At the PET-OMat-S (machine-learned potential) level, Ba2PbGe (C2) shows a maximum phonon frequency at Γ (simulation cell) of 134.2 1/cm.
At the SevenNet-0 (machine-learned potential) level, Ba2CuAuO4 (P4/mmm, no. 123) ((100)-plane biaxial strain: -1%) (remark: without LO-TO splitting) shows a top zone-centre optical mode of 544 1/cm.
According to PET-OMat-S (machine-learned potential), TiSiCSn (R3m) has a wavenumber of the lowest-lying optical phonon at the Brillouin zone centre (negative if imaginary) of 73.32 1/cm.
At the vdW-DF3-opt2 level, Sc2O2Se (P-3m1) shows a conduction-band effective mass of 0.76 mₑ.